## molecularly adsorbed 1,3-cyclopentadiene on Ru(0001)
rev-vdW-DF2 results
minimum adsorbate–surface C–Ru distance: 2.18 angstrom
minimum adsorbate–surface H–Ru distance: 1.95 angstrom
longest intra-adsorbate C-C bond length: 1.52 angstrom
C–H bond length in the adsorbate: 1.15 angstrom